First-principles data

SCAN+rVV10 run on WTaS3Te (P3m1, no. 156) finished: formation energy = -0.8 eV/atom